Calculated properties

Li2S [Fm-3m] was studied in DFT (LDA), where its reflectance at a wavelength of 58.4 nm from time-dependent density functional theory equals 6.2 %, its reflectance at a wavelength of 30.4 nm from time-dependent density functional theory equals 0.09 %, its absorption length at 58.4 nm (TDDFT) equals 22.8 nm, its absorption length at 30.4 nm (TDDFT) equals 654.5 nm and its optical penetration depth at 30.4 nm divided by that at 58.4 nm equals 28.7.
barium aluminum niobate (Ba₂AlNbO₆) [Fm3̄m, no. 225] was studied in DFT (LDA), where its reflectance at a wavelength of 58.4 nm from time-dependent density functional theory equals 20.8 %, its reflectance at a wavelength of 30.4 nm from time-dependent density functional theory equals 1.51 %, its absorption length at 58.4 nm (TDDFT) equals 4.3 nm and its absorption length at 30.4 nm (TDDFT) equals 17.5 nm.
Within DFT (r2SCAN), Al₃O₃N [R3̄m, no. 166] is found to have a reflectance at a wavelength of 58.4 nm from time-dependent density functional theory of 30.8 %, a reflectance at a wavelength of 30.4 nm from time-dependent density functional theory of 1.09 %, an absorption length at 58.4 nm (TDDFT) of 5.4 nm and an absorption length at 30.4 nm (TDDFT) of 21.7 nm.
VIrSi [Pnma] was studied in DFT (LDA), where its reflectance at a wavelength of 58.4 nm from time-dependent density functional theory equals 23.4 %, its reflectance at a wavelength of 30.4 nm from time-dependent density functional theory equals 0.77 %, its absorption length at 58.4 nm (TDDFT) equals 8.3 nm and its absorption length at 30.4 nm (TDDFT) equals 15.2 nm.
beta-Si3N4 [P63/m] was studied in DFT (r2SCAN), where its reflectance at a wavelength of 58.4 nm from time-dependent density functional theory equals 30.2 %, its reflectance at a wavelength of 30.4 nm from time-dependent density functional theory equals 0.93 %, its absorption length at 58.4 nm (TDDFT) equals 6.2 nm and its absorption length at 30.4 nm (TDDFT) equals 30.3 nm.
Within DFT (LDA), HfMnB₄ (hafnium manganese boride) [Cmmm, no. 65] is found to have a reflectance at a wavelength of 58.4 nm from time-dependent density functional theory of 33.8 %, a reflectance at a wavelength of 30.4 nm from time-dependent density functional theory of 1.6 %, an absorption length at 58.4 nm (TDDFT) of 7.2 nm and an absorption length at 30.4 nm (TDDFT) of 12.8 nm.
Cs₂MgBeCl₆ (cesium magnesium beryllium chloride) [Fm3̄m, no. 225] was studied in DFT (LDA), where its reflectance at a wavelength of 58.4 nm from time-dependent density functional theory equals 16.4 %, its reflectance at a wavelength of 30.4 nm from time-dependent density functional theory equals 0.45 %, its absorption length at 58.4 nm (TDDFT) equals 8.8 nm, its absorption length at 30.4 nm (TDDFT) equals 149.7 nm and its optical penetration depth at 30.4 nm divided by that at 58.4 nm equals 16.9.
Within DFT (LDA), Tc2BeB [Amm2] is found to have a reflectance at a wavelength of 58.4 nm from time-dependent density functional theory of 34.7 %, a reflectance at a wavelength of 30.4 nm from time-dependent density functional theory of 0.84 %, an absorption length at 58.4 nm (TDDFT) of 5.9 nm and an absorption length at 30.4 nm (TDDFT) of 13.2 nm.
Within DFT (LDA), Os₄Rh₃B₄ (osmium rhodium boride) [Fmmm, no. 69] is found to have a reflectance at a wavelength of 58.4 nm from time-dependent density functional theory of 25.3 %, a reflectance at a wavelength of 30.4 nm from time-dependent density functional theory of 1.87 %, an absorption length at 58.4 nm (TDDFT) of 4.9 nm and an absorption length at 30.4 nm (TDDFT) of 17.3 nm.
Ac₃BeAlS₇ (actinium beryllium aluminum sulfide) [P6₃, no. 173] was studied in DFT (r2SCAN), where its reflectance at a wavelength of 58.4 nm from time-dependent density functional theory equals 9.6 %, its reflectance at a wavelength of 30.4 nm from time-dependent density functional theory equals 0.41 %, its absorption length at 58.4 nm (TDDFT) equals 9.8 nm, its absorption length at 30.4 nm (TDDFT) equals 126.6 nm and its optical penetration depth at 30.4 nm divided by that at 58.4 nm equals 12.9.
Mg₂Ir₅BeB₂ (magnesium iridium beryllium boride) [P4/mbm, no. 127] was studied in DFT (r2SCAN), where its reflectance at a wavelength of 58.4 nm from time-dependent density functional theory equals 24.1 %, its reflectance at a wavelength of 30.4 nm from time-dependent density functional theory equals 1.64 %, its absorption length at 58.4 nm (TDDFT) equals 6.2 nm and its absorption length at 30.4 nm (TDDFT) equals 14.6 nm.
Within DFT (LDA), PdAu [I41/amd] is found to have a reflectance at a wavelength of 58.4 nm from time-dependent density functional theory of 20.6 %, a reflectance at a wavelength of 30.4 nm from time-dependent density functional theory of 2.27 %, an absorption length at 58.4 nm (TDDFT) of 4.7 nm and an absorption length at 30.4 nm (TDDFT) of 9.3 nm.
SrPa₂Pt₃P₃ (strontium protactinium platinum phosphide) [P6̄m2, no. 187] was studied in DFT (LDA), where its reflectance at a wavelength of 58.4 nm from time-dependent density functional theory equals 6.4 %, its reflectance at a wavelength of 30.4 nm from time-dependent density functional theory equals 1.69 %, its absorption length at 58.4 nm (TDDFT) equals 11.0 nm and its absorption length at 30.4 nm (TDDFT) equals 17.9 nm.
Within DFT (LDA), KSrTa₂O₆ (potassium strontium tantalum oxide) [P4/mmm, no. 123] is found to have a reflectance at a wavelength of 58.4 nm from time-dependent density functional theory of 5.8 %, a reflectance at a wavelength of 30.4 nm from time-dependent density functional theory of 2.38 %, an absorption length at 58.4 nm (TDDFT) of 9.1 nm and an absorption length at 30.4 nm (TDDFT) of 9.3 nm.
MgMnB₄ (magnesium manganese boride) [Cmmm, no. 65] was studied in DFT (LDA), where its reflectance at a wavelength of 58.4 nm from time-dependent density functional theory equals 26.3 %, its reflectance at a wavelength of 30.4 nm from time-dependent density functional theory equals 0.61 %, its absorption length at 58.4 nm (TDDFT) equals 10.0 nm and its absorption length at 30.4 nm (TDDFT) equals 46.2 nm.
Li2MgSiS4 [Pnma] was studied in DFT (r2SCAN), where its reflectance at a wavelength of 58.4 nm from time-dependent density functional theory equals 6.7 %, its reflectance at a wavelength of 30.4 nm from time-dependent density functional theory equals 0.14 %, its absorption length at 58.4 nm (TDDFT) equals 25.5 nm, its absorption length at 30.4 nm (TDDFT) equals 484.4 nm and its optical penetration depth at 30.4 nm divided by that at 58.4 nm equals 19.0.
MoTc₃Al₂B₄ (molybdenum technetium aluminum boride) [Amm2, no. 38] was studied in DFT (LDA), where its reflectance at a wavelength of 58.4 nm from time-dependent density functional theory equals 34.1 %, its reflectance at a wavelength of 30.4 nm from time-dependent density functional theory equals 0.72 %, its absorption length at 58.4 nm (TDDFT) equals 7.1 nm and its absorption length at 30.4 nm (TDDFT) equals 15.6 nm.